compound	system	method	remark	result
aqueous cleavage of the In-N bond of In(OH)2(H2O)-NHIn(OH)2(H2O) (a cluster model of InN) by H2O2 (keeping its O-O bond)	3 further explicit waters, etchant at 1 mol/L, a path on which the metal first binds the new group	ωB97M-V/C-PCM//B3LYP-D4	this method missed its lab check; the change with temperature is unreliable; the metal has fewer neighbors than in many solids, so may react far more easily than its film; the metal may hold too few waters; ωB97M-V's barriers on metals are below measured ones; forms with a further bridge, which can be much lower, were left out	log10 of the Eyring rate per bond in s⁻¹ (80 °C, 1 mol/L of etchant) 4.0
an O vacancy in amorphous In-W oxide (In:W = 5:1)	-	HSE06 (relaxed in HSE06)	a learned potential made the glass; not checked against measurements	standard deviation over sites of the lowest single-hop barrier (charge +2, the vacancy moves) 0.39 eV
antipolar Pbca HfO2 (001) slab in vacuum (6 cation layers)	indexed on a 10.0 × 5.2 × 5.0 Å cell, bare, doped with 1 Al for Hf and 1 interstitial H per 52 Å² cell, dopants in the outermost cation layer	r2SCAN+rVV10	not checked against measurements	mean effective coordination number of Al 4.9; mean bond length of Al 1.861 Å; mean Bader charge of Al 2.50 e; shortest distance from Al to H 2.54 Å; mean change in the bond vectors far from the dopants 0.01 Å
bare Cu(100)	ordered monolayer of the thiol C11H22S (R-SH → RS* + ½ H2, R = undec-10-enyl)	r2SCAN+rVV10 on rev-vdW-DF2 geometries	not checked against measurements; without the metal adatoms that real thiolates bind; a small difference, which magnifies errors	reaction energy per added molecule (on going from 3.94 to 4.51 per nm², negative if favourable) -2.5 eV; reaction energy per added molecule (on going from 4.51 to 5.26 per nm², negative if favourable) -2.5 eV